Crystal	Symmetry	Method	Result
AuBrF	Ibam	DFT-r2SCAN	electronic dielectric permittivity ε$_{el}$ (r2SCAN meta-GGA) 6.63
CoP$_4$O$_{11}$	P2$_1$/c	r²SCAN+U	calculated density 2.84 g/cm3; E$_{compound}$ − E$_{competing}$ phases -8 meV atom⁻¹
KFeCl$_4$	P-1	r²SCAN+U+rVV10	E$_f$ -1.47 eV atom⁻¹
NaGaBr$_2$Cl$_2$	Cmcm	r²SCAN+rVV10	volume per atom 29.8 Å3/atom
CsAlCl4	I-4	r²SCAN+rVV10	E$_f$ -2.14 eV atom⁻¹
NiPdGe2	Pmn21	DFT-r2SCAN	E$_f$ -0.30 eV atom⁻¹
TaRhP	Pnma	DFT-r2SCAN	mismatch between the occupied Rh d states and those of Cu 1.36 eV
CdAs$_2$P$_2$	P2$_1$/c	DFT-r2SCAN	calculated density 4.76 g/cm3; E$_{compound}$ − E$_{competing}$ phases 51 meV atom⁻¹; cohesive energy per atom 2.79 eV atom⁻¹